1. Ag5CuGaSn (#25): revPBE density of states within about 0.2 eV of the Fermi level 0.277 states/eV per atom
2. WO3 (Pm-3m), -3% uniaxial strain along [110]: GW (G₀W₀@PBE) calculated band gap 1.02 eV [experiment: unstrained WO3 (P21/c): band gap 2.7 eV]
3. cesium niobate (#160): HSE06@PBE calculated smallest direct gap 5.579 eV
4. ZrTi (#221): GGA-PBE density of states within about 0.2 eV of the Fermi level 2.196 states/eV per atom, mean Fermi velocity 3.029 10⁵ m/s